Within vdW-DF2, HfCp(NMe2)3 adsorbed on bare TiN(111), ending in Ti (intact molecule, surface coverage 0.68 nm^-2) (remark: partly dissociated, with a bond stretched by over 18%; may include a change of the slab's magnetic state; at best metastable, as a reacted form is lower in r2SCAN+rVV10) is found to have a shortest bond from adsorbate Hf to surface Ti of 3.03 Å.